{"compound": "Hf4N3S", "space_group": "P63/mmc, hexagonal", "method": "r2SCAN", "states at the Fermi level [per eV per atom]": 0.35}
{"compound": "ScRh2IrB", "space_group": "P4/mmm, tetragonal", "method": "r2SCAN", "shear modulus [GPa]": 113, "Young's modulus [GPa]": 291, "Poisson ratio": 0.29, "density [g/cm³]": 10.9, "hydrostatic bulk modulus [GPa]": 228, "universal anisotropy index": 0.55}
{"compound": "CsCeReN4", "space_group": "P21/m, monoclinic", "method": "r2SCAN", "volume [Å³/atom]": 21}
{"compound": "Fr2SiF6", "space_group": "Fm-3m, cubic", "method": "r2SCAN", "volume [Å³/atom]": 21}
{"compound": "TiSi2O6", "space_group": "Pbca, orthorhombic", "method": "r2SCAN", "electrons per atom (filled shells, Ti 3d)": 2.0, "band centre from the valence band top (filled shells, Ti 3d) [eV]": -2.93, "electrons per atom (filled shells, Si 3p)": 0.9, "band centre from the valence band top (filled shells, Si 3p) [eV]": -4.14, "electrons per atom (filled shells, O 2p)": 5.1, "band centre from the valence band top (filled shells, O 2p) [eV]": -2.39}
{"compound": "ordered Sn0.5Ge0.5Se", "space_group": "P21/m, monoclinic", "method": "r2SCAN+rVV10", "electrons per atom (filled shells, Se 4p)": 4.4, "band centre from the Fermi level (filled shells, Se 4p) [eV]": -3.79}
{"compound": "BaCuZn4", "space_group": "C2/m", "method": "r2SCAN", "states at the Fermi level per eV per atom of its element (Ba 5d)": 1.06, "states at the Fermi level per eV per atom of its element (Cu 3d)": 0.078, "states at the Fermi level per eV per atom of its element (Zn 3d)": 0.007}
{"compound": "Tl3AgNp2S6", "space_group": "C2/m, monoclinic", "method": "r2SCAN+rVV10", "field gradient Vzz (Ag) [×10²¹ V/m²]": -3.35, "field gradient's asymmetry (Ag)": 0.49}